LAK on r²SCAN geometries predicts that an O atom (bonded to 1 Ga and 2 Zn; 3.88 Å from the defect) at an O vacancy holding one H (charge +1; as H on metal; the missing O was bonded to 1 Ga and 3 Zn; nearest metals Ga at 1.8 Å, Zn at 1.9 Å, Zn at 2.9 Å, Zn at 3.1 Å and Ga at 3.3 Å) in a-InGaZnO₄ (cooling rate 3 K/ps) (remark: such values missed their lab check; a learned potential made the glass; includes a lasting rearrangement of the glass) has a quadrupole coupling C_Q of ¹⁷O of 2.91 MHz.